Calculated properties

| Crystal | Symmetry | Case | Method | Specific surface energy [J/m²] |
|---|---|---|---|---|
| Ag-Bi compound AgBi2 | P31m, #157 | (0001)-oriented surface | r²SCAN+D4 | 0.49 |